According to r2SCAN with a full core hole, an O atom (neighbours Ga at 1.90 Å (which has 6 O), In at 2.03 Å (4 O), In at 2.09 Å (6 O)) in amorphous InGaZnO4 (defect-free, quenched sample 4, 1 eV broadening, energy scale calibrated to ZnO's measured peak) (remark: not checked against measurements; a learned potential made the glass) has an O K-edge σ_abs at peak 1 of 3 of 0.66 Mb, an O K-edge absorption cross section at the 2nd of 3 peaks of 0.90 Mb and an O K-edge XANES peak cross-section (peak 3 of 3) of 0.80 Mb.

At the r2SCAN with half a core hole level, an O atom (of a hydroxyl; neighbours Ga at 2.03 Å (which has 5 O), Ga at 2.05 Å (5 O), Zn at 2.22 Å (5 O); H at 0.981 Å; 0.98 Å from the defect) at interstitial H (charge +1; as a hydroxyl; nearest metals Ga at 2.4 Å, Ga at 2.4 Å, Zn at 2.4 Å, Ga at 2.7 Å and Zn at 2.9 Å) in amorphous In-Ga-Zn oxide (In:Ga:Zn = 1:2:1) (1 eV broadening, energy scale calibrated to ZnO's measured peak) (remark: not checked against measurements; a learned potential made the glass) shows an O K-edge σ_abs at peak 1 of 3 of 0.69 Mb, an O K-edge absorption cross section at the 2nd of 3 peaks of 1.16 Mb and an O K-edge XANES peak cross-section (peak 3 of 3) of 1.33 Mb.

According to LAK with a full core hole on r2SCAN geometries, an O atom (neighbours Ga at 1.89 Å (which has 4 O), Ga at 1.90 Å (3 O), Zn at 2.05 Å (4 O), Zn at 2.37 Å (4 O); 2.36 Å from the defect) at an O vacancy (charge 0; the missing O was bonded to 1 In, 1 Ga and 2 Zn; nearest metals Ga at 1.7 Å, In at 1.9 Å, Zn at 2.4 Å, Zn at 2.9 Å and Zn at 2.9 Å) in amorphous indium gallium zinc oxide with an atomic ratio of In:Ga:Zn = 3:1:2 (1 eV broadening, energy scale calibrated to ZnO's measured peak) (remark: not checked against measurements; a learned potential made the glass; includes a lasting rearrangement of the glass) has an O K-edge σ_abs at peak 1 of 3 of 1.23 Mb, an O K-edge absorption cross section at the 2nd of 3 peaks of 0.97 Mb and an O K-edge XANES peak cross-section (peak 3 of 3) of 0.38 Mb.

According to LAK with a full core hole on r2SCAN geometries, an O atom (neighbours Zn at 1.93 Å (which has 4 O), Zn at 1.96 Å (4 O), Zn at 2.03 Å (5 O), In at 2.21 Å (5 O)) in amorphous indium gallium zinc oxide with an atomic ratio of In:Ga:Zn = 1:3:6 (defect-free, quenched sample 3, 1 eV broadening, energy scale calibrated to ZnO's measured peak) (remark: not checked against measurements; a learned potential made the glass) has an O K-edge σ_abs at peak 1 of 3 of 0.96 Mb, an O K-edge absorption cross section at the 2nd of 3 peaks of 0.69 Mb and an O K-edge XANES peak cross-section (peak 3 of 3) of 0.58 Mb.

At the LAK with a full core hole on r2SCAN geometries level, an O atom (neighbours Ga at 1.90 Å (which has 5 O), Zn at 1.91 Å (4 O), Zn at 2.12 Å (5 O), In at 2.16 Å (6 O)) in amorphous In-Ga-Zn oxide (In:Ga:Zn = 3:1:1) (defect-free, quenched sample 1, 1 eV broadening, energy scale calibrated to ZnO's measured peak) (remark: not checked against measurements; a learned potential made the glass) shows an O K-edge σ_abs at peak 1 of 2 of 1.29 Mb and an O K-edge absorption cross section at the 2nd of 2 peaks of 0.61 Mb.

At the r2SCAN with a full core hole level, an O atom (neighbours Zn at 1.96 Å (which has 4 O), Zn at 2.06 Å (5 O), Zn at 2.10 Å (5 O), In at 2.15 Å (6 O)) in amorphous In-Ga-Zn oxide (In:Ga:Zn = 5:1:6) (defect-free, quenched sample 1, 1 eV broadening, energy scale calibrated to ZnO's measured peak) (remark: not checked against measurements; a learned potential made the glass) shows an O K-edge σ_abs at peak 1 of 2 of 0.91 Mb and an O K-edge absorption cross section at the 2nd of 2 peaks of 0.87 Mb.

According to LAK with a full core hole on r2SCAN geometries, an O atom (neighbours In at 2.06 Å (which has 5 O), In at 2.16 Å (6 O), In at 2.19 Å (6 O), In at 2.32 Å (6 O)) in amorphous indium-gallium oxide (3:1 In:Ga) (defect-free, quenched sample 2, 1 eV broadening, energy scale calibrated to ZnO's measured peak) (remark: not checked against measurements; a learned potential made the glass) has an O K-edge σ_abs at peak 1 of 3 of 1.07 Mb, an O K-edge absorption cross section at the 2nd of 3 peaks of 0.67 Mb and an O K-edge XANES peak cross-section (peak 3 of 3) of 0.58 Mb.

According to r2SCAN with half a core hole, an O atom (neighbours Ga at 1.84 Å (which has 4 O), Ga at 1.87 Å (4 O), Ga at 2.01 Å (5 O)) in amorphous Ga2O3 (defect-free, quenched sample 4, 1 eV broadening, energy scale calibrated to ZnO's measured peak) (remark: not checked against measurements; a learned potential made the glass) has an O K-edge σ_abs at peak 1 of 4 of 1.19 Mb, an O K-edge absorption cross section at the 2nd of 4 peaks of 0.84 Mb, an O K-edge XANES peak cross-section (peak 3 of 4) of 0.81 Mb and a σ_peak (O K-edge, peak 4 of 4) of 0.61 Mb.

At the LAK with a full core hole on r2SCAN geometries level, an O atom (neighbours Zn at 1.90 Å (which has 4 O), In at 2.10 Å (6 O), In at 2.21 Å (6 O)) in amorphous indium gallium zinc oxide with an atomic ratio of In:Ga:Zn = 1:1:2 (defect-free, quenched sample 1, 1 eV broadening, energy scale calibrated to ZnO's measured peak) (remark: not checked against measurements; a learned potential made the glass) shows an O K-edge σ_abs at peak 1 of 2 of 0.92 Mb and an O K-edge absorption cross section at the 2nd of 2 peaks of 0.71 Mb.

At the r2SCAN with a full core hole level, an O atom (of a hydroxyl; neighbours Zn at 2.01 Å (which has 4 O), In at 2.22 Å (6 O), In at 2.37 Å (7 O); H at 0.967 Å; 0.97 Å from the defect) at interstitial H (charge +1; as a hydroxyl; nearest metals Zn at 2.3 Å, In at 2.6 Å, In at 2.7 Å, In at 2.9 Å and In at 2.9 Å) in amorphous indium gallium zinc oxide with an atomic ratio of In:Ga:Zn = 2:1:1 (1 eV broadening, energy scale calibrated to ZnO's measured peak) (remark: not checked against measurements; a learned potential made the glass) shows an O K-edge σ_abs at peak 1 of 4 of 1.36 Mb, an O K-edge absorption cross section at the 2nd of 4 peaks of 0.90 Mb, an O K-edge XANES peak cross-section (peak 3 of 4) of 0.73 Mb and a σ_peak (O K-edge, peak 4 of 4) of 0.46 Mb.

According to r2SCAN with half a core hole, an O atom (neighbours In at 2.05 Å (which has 4 O), In at 2.07 Å (5 O), In at 2.08 Å (5 O)) in amorphous In2O3 (defect-free, quenched sample 2, 1 eV broadening, energy scale calibrated to ZnO's measured peak) (remark: not checked against measurements; a learned potential made the glass) has an O K-edge σ_abs at peak 1 of 2 of 1.06 Mb and an O K-edge absorption cross section at the 2nd of 2 peaks of 0.92 Mb.

At the r2SCAN with a full core hole level, an O atom (neighbours Zn at 1.98 Å (which has 4 O), Zn at 2.00 Å (4 O), In at 2.14 Å (6 O), Zn at 2.16 Å (4 O)) in amorphous In-Zn oxide (In:Zn = 1:1) (defect-free, quenched sample 3, 1 eV broadening, energy scale calibrated to ZnO's measured peak) (remark: not checked against measurements; a learned potential made the glass) shows an O K-edge σ_abs at peak 1 of 3 of 1.00 Mb, an O K-edge absorption cross section at the 2nd of 3 peaks of 0.87 Mb and an O K-edge XANES peak cross-section (peak 3 of 3) of 0.65 Mb.

According to r2SCAN with half a core hole, an O atom (neighbours Ga at 1.90 Å (which has 5 O), In at 2.12 Å (5 O), In at 2.17 Å (5 O), In at 2.35 Å (5 O); 3.16 Å from the defect) at an O vacancy (charge +2; the missing O was bonded to 2 In and 2 Zn; nearest metals In at 2.0 Å, Zn at 2.4 Å, In at 2.7 Å, Zn at 2.8 Å and In at 3.4 Å) in amorphous indium gallium zinc oxide with an atomic ratio of In:Ga:Zn = 4:1:1 (1 eV broadening, energy scale calibrated to ZnO's measured peak) (remark: not checked against measurements; a learned potential made the glass; includes a lasting rearrangement of the glass) has an O K-edge σ_abs at peak 1 of 3 of 0.99 Mb, an O K-edge absorption cross section at the 2nd of 3 peaks of 0.79 Mb and an O K-edge XANES peak cross-section (peak 3 of 3) of 0.86 Mb.

According to LAK with a full core hole on r2SCAN geometries, an O atom (neighbours Ga at 1.87 Å (which has 4 O), Ga at 1.87 Å (5 O), Ga at 1.90 Å (5 O)) in amorphous In-Ga-Zn oxide (In:Ga:Zn = 2:2:1) (defect-free, quenched sample 2, 1 eV broadening, energy scale calibrated to ZnO's measured peak) (remark: not checked against measurements; a learned potential made the glass) has an O K-edge σ_abs at peak 1 of 2 of 1.44 Mb and an O K-edge absorption cross section at the 2nd of 2 peaks of 1.20 Mb.

According to r2SCAN with half a core hole, an O atom (of a hydroxyl; neighbours Zn at 2.05 Å (which has 4 O), Zn at 2.09 Å (4 O), Zn at 2.13 Å (5 O); H at 0.968 Å; 0.97 Å from the defect) at interstitial H (charge +1; as a hydroxyl; nearest metals Zn at 2.3 Å, Zn at 2.4 Å, Zn at 2.5 Å, Zn at 2.6 Å and Zn at 2.7 Å) in amorphous indium-zinc oxide (1:3 In:Zn) (1 eV broadening, energy scale calibrated to ZnO's measured peak) (remark: not checked against measurements; a learned potential made the glass) has an O K-edge σ_abs at peak 1 of 2 of 0.99 Mb and an O K-edge absorption cross section at the 2nd of 2 peaks of 1.16 Mb.

At the r2SCAN with half a core hole level, an O atom (neighbours Ga at 1.86 Å (which has 4 O), Ga at 1.91 Å (4 O), Zn at 2.06 Å (4 O)) in amorphous indium gallium zinc oxide with an atomic ratio of In:Ga:Zn = 1:1:4 (defect-free, quenched sample 3, 1 eV broadening, energy scale calibrated to ZnO's measured peak) (remark: not checked against measurements; a learned potential made the glass) shows an O K-edge peak absorption cross section (single peak) of 1.66 Mb.

At the LAK with a full core hole on r2SCAN geometries level, an O atom (neighbours Ga at 1.91 Å (which has 5 O), Zn at 1.94 Å (4 O), Zn at 2.07 Å (4 O), Zn at 2.22 Å (4 O); 3.93 Å from the defect) at an O vacancy (charge 0; the missing O was bonded to 3 In and 1 Ga; nearest metals Ga at 1.7 Å, In at 2.2 Å, In at 2.5 Å, In at 2.6 Å and Zn at 3.1 Å) in amorphous indium gallium zinc oxide with an atomic ratio of In:Ga:Zn = 1:3:2 (1 eV broadening, energy scale calibrated to ZnO's measured peak) (remark: not checked against measurements; a learned potential made the glass) shows an O K-edge σ_abs at peak 1 of 2 of 1.49 Mb and an O K-edge absorption cross section at the 2nd of 2 peaks of 0.45 Mb.

At the r2SCAN with a full core hole level, an O atom (neighbours In at 2.11 Å (which has 5 O), In at 2.23 Å (6 O), In at 2.25 Å (5 O), In at 2.42 Å (5 O); 2.62 Å from the defect) at an O vacancy (charge 0; the missing O was bonded to 3 In; nearest metals In at 1.8 Å, In at 1.8 Å, In at 3.0 Å, In at 3.2 Å and In at 3.5 Å) in amorphous In-Ga-Zn oxide (In:Ga:Zn = 10:1:1) (1 eV broadening, energy scale calibrated to ZnO's measured peak) (remark: not checked against measurements; a learned potential made the glass) shows an O K-edge σ_abs at peak 1 of 3 of 1.10 Mb, an O K-edge absorption cross section at the 2nd of 3 peaks of 0.71 Mb and an O K-edge XANES peak cross-section (peak 3 of 3) of 0.72 Mb.

At the r2SCAN with half a core hole level, an O atom (neighbours Ga at 1.90 Å (which has 5 O), Ga at 1.93 Å (5 O), Zn at 1.95 Å (4 O), In at 2.28 Å (6 O)) in amorphous indium gallium zinc oxide with an atomic ratio of In:Ga:Zn = 4:2:3 (defect-free, quenched sample 1, 1 eV broadening, energy scale calibrated to ZnO's measured peak) (remark: not checked against measurements; a learned potential made the glass) shows an O K-edge σ_abs at peak 1 of 2 of 1.05 Mb and an O K-edge absorption cross section at the 2nd of 2 peaks of 1.15 Mb.

At the LAK with a full core hole on r2SCAN geometries level, an O atom (neighbours Ga at 1.83 Å (which has 4 O), In at 2.15 Å (6 O), In at 2.17 Å (6 O)) in amorphous indium-gallium oxide (1:1 In:Ga) (defect-free, quenched sample 3, 1 eV broadening, energy scale calibrated to ZnO's measured peak) (remark: not checked against measurements; a learned potential made the glass) shows an O K-edge peak absorption cross section (single peak) of 1.15 Mb.

At the LAK with a full core hole on r2SCAN geometries level, an O atom (neighbours Zn at 1.96 Å (which has 4 O), In at 2.17 Å (6 O), In at 2.26 Å (6 O), In at 2.28 Å (6 O)) in amorphous indium gallium zinc oxide with an atomic ratio of In:Ga:Zn = 5:1:3 (defect-free, quenched sample 1, 1 eV broadening, energy scale calibrated to ZnO's measured peak) (remark: not checked against measurements; a learned potential made the glass) shows an O K-edge σ_abs at peak 1 of 3 of 1.35 Mb, an O K-edge absorption cross section at the 2nd of 3 peaks of 0.61 Mb and an O K-edge XANES peak cross-section (peak 3 of 3) of 0.57 Mb.

According to LAK with a full core hole on r2SCAN geometries, an O atom (neighbours Ga at 1.79 Å (which has 4 O), Ga at 1.88 Å (3 O), Zn at 2.03 Å (6 O); 2.68 Å from the defect) at an O vacancy (charge 0; the missing O was bonded to 1 In and 2 Ga; nearest metals Ga at 1.2 Å, In at 1.9 Å, Ga at 2.1 Å, Ga at 3.3 Å and Zn at 3.4 Å) in amorphous indium gallium zinc oxide with an atomic ratio of In:Ga:Zn = 2:1:2 (1 eV broadening, energy scale calibrated to ZnO's measured peak) (remark: not checked against measurements; a learned potential made the glass; it may ionize in a larger cell) has an O K-edge σ_abs at peak 1 of 3 of 1.00 Mb, an O K-edge absorption cross section at the 2nd of 3 peaks of 0.80 Mb and an O K-edge XANES peak cross-section (peak 3 of 3) of 0.50 Mb.